{"formula": "IrKS2", "sg": "#194", "xc": "TPSS", "hole mass (harmonic mean over directions) [m_e]": 0.979}
{"formula": "SnAu2BaS4", "sg": "#23", "xc": "DFT (PBEsol)", "hole mass (harmonic mean over directions) [m_e]": 0.477, "shear modulus (Hill average) [GPa]": 10.43, "Young's modulus (Hill average) [GPa]": 28.27, "Poisson's ratio (Hill average)": 0.355, "longitudinal speed of sound in a polycrystal [km/s]": 2.700}
{"formula": "TaGaBa2O6", "sg": "#225", "xc": "DFT-LDA", "hole mass (harmonic mean over directions) [m_e]": 1.222}
{"formula": "Cd3GeI8", "sg": "R-3m", "xc": "rVV10", "hole mass (harmonic mean over directions) [m_e]": 1.030, "shear modulus (Hill average) [GPa]": 9.00, "Young's modulus (Hill average) [GPa]": 23.44, "elastic constant C11 [GPa]": 39.56, "elastic constant C12 [GPa]": 15.73, "elastic constant C13 [GPa]": 11.16}
{"formula": "WMoAgLaO8", "sg": "#82", "xc": "r2SCAN+rVV10", "hole mass (harmonic mean over directions) [m_e]": 5.568, "energy of mixing from LaAgMo2O8 and LaAgW2O8 in the I-4 structure [meV/atom]": -1.312}
{"formula": "YTaN2O", "sg": "Pmc21", "xc": "r2SCAN meta-GGA", "hole mass (harmonic mean over directions) [m_e]": 0.717}
{"formula": "Lu3ScS8", "sg": "P1", "xc": "DFT (PBEsol)", "hole mass (harmonic mean over directions) [m_e]": 0.787, "shear modulus (Hill average) [GPa]": 35.85, "Young's modulus (Hill average) [GPa]": 93.75, "Poisson's ratio (Hill average)": 0.308, "longitudinal speed of sound in a polycrystal [km/s]": 4.798}
{"formula": "In2ScYN4", "sg": "#166", "xc": "DFT (PBEsol)", "hole mass (harmonic mean over directions) [m_e]": 0.608, "shear modulus (Hill average) [GPa]": 96.67, "Young's modulus (Hill average) [GPa]": 246.7, "elastic constant C11 [GPa]": 352.1, "elastic constant C12 [GPa]": 113.9}
{"formula": "Na5H3F2", "sg": "#12", "xc": "r2SCAN meta-GGA", "hole mass (harmonic mean over directions) [m_e]": 1.735}
{"formula": "GaInBP3", "sg": "#156", "xc": "DFT (PBEsol)", "remark": "doubtful: the gap is so narrow that the bands may be inverted", "hole mass (harmonic mean over directions) [m_e]": 0.190}
{"formula": "ThLiNSe", "sg": "#166", "xc": "DFT (PBEsol)", "hole mass (harmonic mean over directions) [m_e]": 1.033, "shear modulus (Hill average) [GPa]": 46.04, "Young's modulus (Hill average) [GPa]": 116.6, "elastic constant C11 [GPa]": 157.6, "elastic constant C12 [GPa]": 71.26}
{"formula": "Rb4KH5", "sg": "R-3m", "xc": "DFT-LDA", "remark": "doubtful", "hole mass (harmonic mean over directions) [m_e]": 0.705}
{"formula": "W2GaAlY2O12", "sg": "#147", "xc": "DFT (PBEsol)", "remark": "doubtful", "hole mass (harmonic mean over directions) [m_e]": 2.271}
{"formula": "Cd3MgS2Te2", "sg": "#38", "xc": "r2SCAN meta-GGA", "hole mass (harmonic mean over directions) [m_e]": 0.328, "highest zone-centre vibration of the computed cell [cm⁻¹]": 306.2}
{"formula": "NaRbS", "sg": "#216", "xc": "HLE17", "remark": "doubtful", "hole mass (harmonic mean over directions) [m_e]": 3.531}
{"formula": "BeZnCd2SeTe3", "sg": "Amm2", "xc": "PBEsol+D3(BJ)", "hole mass (harmonic mean over directions) [m_e]": 0.184}
{"formula": "Ba2PCl", "sg": "R-3m", "xc": "optB88-vdW", "remark": "doubtful", "hole mass (harmonic mean over directions) [m_e]": 1.334}
{"formula": "Al2SnSi3O11", "sg": "P1", "xc": "SCAN+rVV10", "hole mass (harmonic mean over directions) [m_e]": 3.644}
{"formula": "BaV2As2O11", "sg": "R-3m", "xc": "r2SCAN meta-GGA", "remark": "doubtful", "hole mass (harmonic mean over directions) [m_e]": 1.585}
{"formula": "Ge3S2Se", "sg": "#63", "xc": "optB88-vdW", "hole mass (harmonic mean over directions) [m_e]": 0.141}
{"formula": "Mg4SnS4Te", "sg": "R3m", "xc": "DFT (PBEsol)", "hole mass (harmonic mean over directions) [m_e]": 0.387, "shear modulus (Hill average) [GPa]": 39.04, "Young's modulus (Hill average) [GPa]": 98.06, "elastic constant C11 [GPa]": 112.5, "elastic constant C12 [GPa]": 40.87}
{"formula": "BiAgFr2Cl6", "sg": "#225", "xc": "r2SCAN meta-GGA", "hole mass (harmonic mean over directions) [m_e]": 0.452}
{"formula": "Sr2CdPbTe4", "sg": "P2/m", "xc": "DFT (PBEsol)", "remark": "doubtful", "hole mass (harmonic mean over directions) [m_e]": 0.698}
{"formula": "Sr4CaSe3S2", "sg": "#8", "xc": "DFT (PBEsol)", "hole mass (harmonic mean over directions) [m_e]": 0.435}